Calculated properties

Task: estimate the DFT (PBEsol) result for KNaPH (P3m1).
Answer: elastic constant C<sub>13</sub> 4.25 GPa, elastic constant C<sub>33</sub> 30.16 GPa, elastic constant C<sub>44</sub> 4.91 GPa, Hill-averaged Poisson ratio 0.282, longitudinal wave velocity of the polycrystalline aggregate 4.264 km s⁻¹ and transverse wave speed c<sub>T</sub> in a polycrystalline solid 2.350 km s⁻¹